{"compound": "ordered Al0.625In0.375P0.5As0.5", "space_group": "P1", "method": "DFT-r2SCAN", "CBM effective mass [m_e]": 0.35}
{"compound": "NaTaO3", "space_group": "R-3", "method": "DFT-r2SCAN", "CBM effective mass [m_e]": 2.17}
{"compound": "ordered Sn0.5Ge0.5SSe", "space_group": "Pm", "method": "r2SCAN+rVV10", "CBM effective mass [m_e]": 0.41}
{"compound": "Cd2MgCl6", "space_group": "P-31m", "method": "PBE+D3(BJ)", "CBM effective mass [m_e]": 0.40}
{"compound": "SnTi2O6", "space_group": "C222", "method": "DFT-PBEsol", "remark": "doubtful", "CBM effective mass [m_e]": 1.56}
{"compound": "NbAg2LiS4", "space_group": "P-42m", "method": "DFT-PBEsol", "CBM effective mass [m_e]": 1.25}
{"compound": "GaAl2Li3S6", "space_group": "C2", "method": "PBE+D3(BJ)", "CBM effective mass [m_e]": 0.26}
{"compound": "GaHgScO4", "space_group": "R3m", "method": "DFT-PBE", "CBM effective mass [m_e]": 0.32}
{"compound": "Cd6Hg2MgZnSe10", "space_group": "P1", "method": "DFT-r2SCAN", "CBM effective mass [m_e]": 0.08}
{"compound": "Sb2S3", "space_group": "R-3m", "system": "nanosheet, 2 layers", "method": "r2SCAN+D4", "CBM effective mass [m_e]": 0.16}
{"compound": "MgSiO3", "space_group": "R3c", "method": "DFT-PBEsol", "CBM effective mass [m_e]": 0.40}
{"compound": "ordered As2S1.5Se1.5", "space_group": "Cm", "method": "DFT (LDA)", "CBM effective mass [m_e]": 0.16}
{"compound": "2H-WTe2", "system": "nanosheet, 4 layers", "method": "DFT (LDA)", "remark": "doubtful", "CBM effective mass [m_e]": 0.45}
{"compound": "ordered Cd0.5Mg0.5MoO4", "space_group": "P2", "method": "DFT (LDA)", "CBM effective mass [m_e]": 1.80}
{"compound": "CdI2-type SnSe2", "system": "nanosheet, 4 layers", "method": "PBE+D3(BJ)", "CBM effective mass [m_e]": 0.32}
{"compound": "Mo2S3Se", "space_group": "P21/m", "system": "sheet, 2 layers", "method": "r2SCAN+rVV10", "CBM effective mass [m_e]": 0.50}
{"compound": "ordered BeCd0.5Zn0.5Te0.5Se1.5", "space_group": "Cm", "method": "revPBE+D3", "CBM effective mass [m_e]": 0.18}
{"compound": "CdCa2C3N6", "space_group": "C2/m", "method": "DFT-r2SCAN", "CBM effective mass [m_e]": 0.86}
{"compound": "ordered Na0.5Li0.5Ta0.5Nb0.5O3", "space_group": "R3", "method": "DFT-PBEsol", "remark": "doubtful", "CBM effective mass [m_e]": 2.90}
{"compound": "ordered GaP0.75As0.125Sb0.125", "space_group": "Cm", "method": "DFT-PBE", "CBM effective mass [m_e]": 0.07}
{"compound": "Al5GaPSb5", "space_group": "Pm", "method": "vdW-DF-C09", "CBM effective mass [m_e]": 0.11}
{"compound": "ordered AlTa0.5Nb0.5O4", "space_group": "Cm", "method": "DFT-PBEsol", "CBM effective mass [m_e]": 2.44}
{"compound": "HgYCsSe3", "space_group": "Cmcm", "method": "DFT-r2SCAN", "CBM effective mass [m_e]": 0.27}
{"compound": "3R-MoSSe", "method": "WC", "CBM effective mass [m_e]": 0.59}
{"compound": "Mo4TeSeS6", "system": "sheet", "method": "GFN1-xTB (tight binding)", "CBM effective mass [m_e]": 0.58}
{"compound": "ordered HfSe1.5S0.5", "space_group": "Cm", "method": "DFT-PBEsol", "remark": "doubtful: the gap is so narrow that the bands may be inverted", "CBM effective mass [m_e]": 0.40}
{"compound": "Ag5PS4", "space_group": "Cmc21", "method": "DFT-PBEsol", "CBM effective mass [m_e]": 0.25}
{"compound": "ordered Mg0.75Zn0.25O", "space_group": "Cmmm", "method": "DFT-PBEsol", "CBM effective mass [m_e]": 0.30}
{"compound": "HfSSe", "space_group": "P2/m", "system": "nanosheet, 2 layers", "method": "DFT (LDA)", "CBM effective mass [m_e]": 0.33}
{"compound": "Sb2NbVO10", "space_group": "Pm", "method": "DFT-PBE", "remark": "doubtful", "CBM effective mass [m_e]": 0.62}
{"compound": "NbAlSrBaO6", "space_group": "I4/mmm", "method": "rSCAN", "remark": "doubtful", "CBM effective mass [m_e]": 0.44}
{"compound": "ordered Sc0.5Al0.25In0.25N", "space_group": "Pmm2", "method": "DFT-PBE", "CBM effective mass [m_e]": 0.58}